formula & system & theory & remark & result \\
\hline
polar orthorhombic (Pca21) ZrO2 with Y on 6.25% of the cation sites and V on 6.25% of the cation sites & stress-free, one quasi-random Zr28Y2V2O64 cell, single domain, axis 1 the long one and 3 along the polarization as counted from fluorite & r²SCAN & not checked against measurements; the polar phase is strongly distorted; functionals disagree widely & d33,f of a substrate-clamped film along the c axis -6.28 pm/V \\
cation-codoped polar orthorhombic ZrO2 containing Sc (12.5% of cation sites) and Mo (6.25% of cation sites) & stress-free, one quasi-random Zr26Sc4Mo2O64 cell, single domain, axis 1 the long one and 3 along the polarization as counted from fluorite & GGA-PBEsol & not checked against measurements & d33,f of a substrate-clamped film along the c axis -5.46 pm/V \\
cation-codoped polar orthorhombic HfO2 containing Ba (6.25% of cation sites) and W (6.25% of cation sites) & stress-free, one quasi-random Hf28Ba2W2O64 cell, single domain, axis 1 the long one and 3 along the polarization as counted from fluorite & HSE & not checked against measurements & d33,f of a substrate-clamped film along the c axis -7.29 pm/V \\
cation-codoped polar orthorhombic Hf0.5Zr0.5O2 containing Al (6.25% of cation sites) and P (6.25% of cation sites) & stress-free, one quasi-random Hf14Zr14Al2P2O64 cell, single domain, axis 1 the long one and 3 along the polarization as counted from fluorite & LDA & not checked against measurements; functionals disagree widely & d33,f of a substrate-clamped film along the c axis -2.34 pm/V \\
Cd-substituted wurtzite ZnO (25% cation-site substitution) & (0001) film at -3% biaxial strain, one quasi-random Zn36Cd12O48 cell, single domain & r²SCAN+rVV10 & this method missed its lab check & out-of-plane d33,f of a substrate-clamped film 4.37 pm/V \\
polar orthorhombic (Pca21) Hf0.5Zr0.5O2 with La on 6.25% of the cation sites and Ta on 6.25% of the cation sites & (001) film at +2% biaxial strain, one quasi-random Hf14Zr14La2Ta2O64 cell, single domain, axis 1 the long one and 3 along the polarization as counted from fluorite & LDA & not checked against measurements & out-of-plane d33,f of a substrate-clamped film -7.24 pm/V \\
polar orthorhombic (Pca2_1) Hf0.5Zr0.5O2, Al on 6.25% of cation sites, Ti on 3.12% of cation sites, compensating O vacancies on 1.56% of O sites & stress-free, one quasi-random Zr15Hf14Al2TiO63 cell, single domain, axis 1 the long one and 3 along the polarization as counted from fluorite & HSE & not checked against measurements & d33,f of a substrate-clamped film along the c axis -3.87 pm/V \\
polar orthorhombic (Pca21) HfO2 with La on 6.25% of the cation sites and compensating vacancies on 1.56% of the O sites & (001) film at 0% biaxial strain, one quasi-random Hf30La2O63 cell, single domain, axis 1 the long one and 3 along the polarization as counted from fluorite & r²SCAN & not checked against measurements & out-of-plane d33,f of a substrate-clamped film -3.63 pm/V \\